crystal, symmetry, case, method, "plasma frequency (r2SCAN, with any SOC correction) [eV]"
CaZrSb, P4/nmm, spin-orbit: if heavy, "the bands' velocities (r²SCAN, with PBEsol's spin-orbit correction)", 2.64
titanium tin carbide MAX phase, P63/mmc, spin-orbit: if heavy, "the bands' velocities (r²SCAN, with PBEsol's spin-orbit correction)", 4.59
cubic Li2CuSn, F-43m, spin-orbit: if heavy, "the bands' velocities (r²SCAN, with PBEsol's spin-orbit correction)", 6.72
Hf2ZnSi2As2, P-4m2, spin-orbit: if heavy, "the bands' velocities (r²SCAN, with PBEsol's spin-orbit correction)", 3.42
hexagonal Ta4CN3, P-6m2, spin-orbit: if heavy, "the bands' velocities (r²SCAN, with PBEsol's spin-orbit correction)", 3.80